Au2SiS3 in Cmc2_1, #36
functional: PBEsol+U
electron band mass: 0.40 m₀